Simulation summary

Crystal	Space group	System	Method	Remark	Result
tetragonal Ba2 Mg4 Sb1 Sn3	P-4m2, tetragonal	-	rev-vdW-DF2	doubtful	D(E) averaged from about 0.4 eV below to about 0.4 eV above EF 0.231 states/eV per atom
orthorhombic Bi1 La1 Te1	Pnma, orthorhombic	V_Bi^0 defect, 24-atom cell	r2SCAN	-	average outward relaxation of the first-neighbor shell around the defect -0.094 Å; maximum atomic displacement in the host lattice 0.269 Å
purple plague (AuAl2)	-	Na_Al defect, 12.5% Na	HSEsol+SOC	-	D(E) averaged from about 0.4 eV below to about 0.4 eV above EF 0.297 states/eV per atom
monoclinic Ga2 Ge1 Si1 Sr3	C2, monoclinic	-	PBEsol	-	D(E) averaged from about 0.4 eV below to about 0.4 eV above EF 0.330 states/eV per atom
orthorhombic Ag3 Hf3 Hg2 Mg1 Ti3	Cmm2, orthorhombic	-	PBEsol	-	mean bond length at the Hg site for 12-fold coordination 2.979 Å
tetragonal Au4 Ba2 Mg1 Si3	P-4m2, tetragonal	N_i^0 defect, 40-atom cell	r2SCAN	-	maximum atomic displacement in the host lattice 0.636 Å
LaPd6Bi	P4/mmm	-	LAK	-	D(E) averaged from about 0.4 eV below to about 0.4 eV above EF 0.358 states/eV per atom
monoclinic Ag1 B2 Ba2 O6	C2/m, monoclinic	-	r2SCAN	-	D(E) averaged from about 0.4 eV below to about 0.4 eV above EF 0.113 states/eV per atom
Pb2 S3 Sn1	-	(100)-oriented slab, about 8 Å thick ({110} on the underlying cubic axes), with Hg for the outermost Pb	HSE06	-	theoretical electronic band gap 0.88 eV
monoclinic Pd8 Pt2 Sn1	C2/m, monoclinic	(001) slab, 11.9 Å film	r²SCAN-L	-	workfunction 4.86 eV
cubic Ca1 Fe3 O4	Pm-3m, cubic	-	PET-OMat-S (machine-learned potential)	-	Debye temperature from elastic constants 402.1 K
TiPt2Se3Te3	P3m1	neutral Pt vacancy (next to 3 Se and 3 Te), 36-atom cell	rVV10	doubtful	D(E) averaged from about 0.4 eV below to about 0.4 eV above EF 0.607 states/eV per atom; highest spin magnetic moment among all atomic sites 0.295 μB
monoclinic Al1 C1 Co2 Fe1	P2/m, monoclinic	-	r2SCAN	-	length of lattice vector a 3.728 Å; cell length b 3.759 Å; cell length c 3.758 Å
tetragonal Mg1 Sc4 Zr1	P4/mmm, tetragonal	Nb_Sc defect (next to 8 Sc and 4 Zr), 1 in 16	r²SCAN+SOC	-	D(E) averaged from about 0.4 eV below to about 0.4 eV above EF 1.303 states/eV per atom
tetragonal Cu1 Sc4 Zr1	P4/mmm, tetragonal	O_i^0 defect, 24-atom cell	MGGAC	-	D(E) averaged from about 0.4 eV below to about 0.4 eV above EF 0.982 states/eV per atom
tetragonal Al5 Co4 Nb1	P4/mmm, tetragonal	Co_Al^0 defect (site 1 of 3), 40-atom cell, from the pure elements	r2SCAN	-	formation energy E_f 1.27 eV
tetragonal Ge4 Ni1 Pd3 Pt4	I-42m, tetragonal	-	PBEsol	-	ΔEf -0.41 eV/atom
La2Au4GaSi3	P-4m2	Pb substituting for Si (4-fold site), 1 in 12	WC	doubtful: it includes the strain energy of another functional's geometry	energy of substitution 0.78 eV
orthorhombic Au2 Cu1 Pd5	Pbam, orthorhombic	Au_Cu^0 defect, 32-atom cell	optPBE-vdW	-	D(E) averaged from about 0.4 eV below to about 0.4 eV above EF 1.086 states/eV per atom
monoclinic Ge2 I6 Sr1	C2/m, monoclinic	-	r²SCAN+rVV10	-	atomic volume 39.2 A^3/atom
tetragonal Br2 Cl4 Cs2 Te1	I4/mmm, tetragonal	(100) slab, 11.3 Å film	rev-vdW-DF2	-	surface energy 0.19 J m⁻²
tetragonal Ca1 La1 Se2	I41/amd, tetragonal	S_Se defect, 1 in 16	PET-OMat-S (machine-learned potential)	-	energy of substitution -0.24 eV
orthorhombic Sb1 Sc1 Ti2	Cmcm, orthorhombic	(010) slab, 9.8 Å film	PBEsol	-	D(E) averaged from about 0.2 eV below to about 0.2 eV above EF 1.513 states/eV per atom
monoclinic Bi3 Sb1 Se6	P21/m, monoclinic	(010) slab, 6.1 Å film	HSE06	doubtful: the cells may differ in a second way, such as a distortion that only some of them made, so their differences needn't come from the stated change	ionization potential (IP) 5.54 eV
tetragonal Cu1 Ga1 Hg2 Se4	I-42m, tetragonal	V_Cu^0 defect, 32-atom cell, from the pure elements	r2SCAN	-	formation energy E_f 0.69 eV
tetragonal Be1 Hg1 S2	P-4m2, tetragonal	B_Be defect, 1 in 8	r2SCAN	-	length of lattice vector a 3.652 Å; cell length c 5.822 Å; doped-site bond distance d_avg, averaged over the 4 nearest neighbours 1.970 Å; volumetric strain based on volume per atom -0.381 %
NbMo2Ir	Ama2	-	BLYP	-	D(E) averaged from about 0.4 eV below to about 0.4 eV above EF 1.060 states/eV per atom
rhombohedral Ag4 Ge1 Sb3 Te8	R-3m, rhombohedral	Se_Te defect (next to 3 Ag and 3 Sb), 12.5% Se	HSE12s	-	D(E) averaged from about 0.4 eV below to about 0.4 eV above EF 0.221 states/eV per atom
Sc4Au2CuGa	R-3m	(11-20) surface, 11.7 Å film	PBEsol	-	D(E) averaged from about 0.2 eV below to about 0.2 eV above EF 0.851 states/eV per atom
monoclinic Cd3 S1 Se4 Zn2	Cm, monoclinic	V_Se^0 defect (next to 3 Cd and 1 Zn), 30-atom cell, from the pure elements	r²SCAN+D3(BJ)-ATM	-	formation energy E_f 2.70 eV
tetragonal Al2 In1 Ti3	P4/mmm, tetragonal	(110) slab, 8.1 Å film	r²SCAN+D3(BJ)-ATM	-	surface energy 1.86 J m⁻²
C14 Mg2Lu	P63/mmc	(10-10) surface, 5.1 Å film	HSE06	doubtful: it includes the strain energy of another functional's geometry	surface energy 0.95 J m⁻²